Within GW (G₀W₀@PBE), Na3As [P63/mmc] is found to have a calculated minimum direct band gap of 0.669 eV.